Compound; Symmetry; Method; Atomic volume [A^3/atom]
Br2 Cl2 O4 Si3; I4̄, no. 82; r²SCAN; 27.2